Within DFT-PBEsol, CaCoRuSiGe (P4mm) is found to have a theoretical energy gap of 0.00 eV.
V2PdAuS4 (P312) (-0.5% uniaxial strain along [0001]) was studied in DFT (r2SCAN), where its volume per atom equals 16.3 Å³ per atom.
Li3Pt7 (#12) was studied in DFT (LDA), where its theoretical energy gap equals 0.00 eV.
Within LAK, CuMoRuW (#25) is found to have an electronic DOS in a window of about ±0.2 eV centered on the Fermi energy of 0.687 states/eV per atom and a ⟨vF⟩ of 4.251 10⁵ m/s.
SiSe2 (P-3m1) was studied in SCAN0, where its theoretical min. direct gap equals 2.831 eV.
Cd2PbS3 (#164) was studied in MACE-MPA-0 (machine-learned potential), where its volume per atom equals 22.7 Å³ per atom.
Pt2PuSi2 (#129) ((001) in-plane biaxial strain of +1%) was studied in DFT-PBEsol (remark: not the ground state), where its magnetic moment equals 1.07 μ_B/atom.
FeO4Sb (#109) ((001) in-plane biaxial strain of +2.4%) was studied in DFT (r2SCAN) (remark: doubtful: the result may have an error that comes from the set-up or the analysis), where its maximum site-projected spin moment equals 4.021 μB.